SiO₂ (nitrided) on SiC (4H polytype, polar planes), O vacancy with added H (charge -1; 1.6 Å into the amorphous SiO2 from the interface at the Si face (0001) of 4H-SiC; nearest its centre are Si at 0.6 Å, O at 1.5 Å and O at 1.5 Å) in a stack by PBEsol on HSE06 geometries (remark: atoms' shifts narrowly missed their lab check; one small model of the interface; a lower structure may be missing) -> defect-induced Si 2p BE shift in the initial-state approximation (one atom, 0.6 Å from the defect center) -0.91 eV, defect-induced initial-state O 1s binding-energy shift for one atom 1.5 Å from the defect center (lower-valued of 2 site types at that distance) -0.59 eV, change in O 1s binding energy on introducing the defect (initial-state model, single atom, higher in value of 2 kinds of site 1.5 Å from the defect centre) -0.48 eV, defect-induced N 1s BE shift in the initial-state approximation (one atom, 1.8 Å from the defect center) -0.48 eV, defect-induced Si 2p BE shift in the initial-state approximation (one atom, 2.8 Å from the defect center) -0.56 eV, defect-induced initial-state Si 2p binding-energy shift for one atom 3.0 Å from the defect center (lower-valued of 2 site types at that distance) -1.92 eV
SiO₂/Si(001), Si dangling bond (backed by three Si, a model of the Pb1 centre) with added S (charge -1; at the interface; nearest its centre are S at 1.0 Å, Si at 1.0 Å and Si at 2.5 Å) in a stack by PBEsol on HSE06 geometries (remark: atoms' shifts narrowly missed their lab check; one small model of the interface) -> defect-induced Si 2p BE shift in the initial-state approximation (one atom, 1.0 Å from the defect center) -0.48 eV, defect-induced Si 2p BE shift in the initial-state approximation (one atom, 2.5 Å from the defect center) -0.61 eV, defect-induced Si 2p BE shift in the initial-state approximation (one atom, 3.0 Å from the defect center) -0.46 eV, defect-induced Si 2p BE shift in the initial-state approximation (one atom, 3.1 Å from the defect center) -0.47 eV, defect-induced Si 2p BE shift in the initial-state approximation (one atom, 3.4 Å from the defect center) -0.39 eV, defect-induced O 1s BE shift in the initial-state approximation (one atom, 3.4 Å from the defect center) -0.47 eV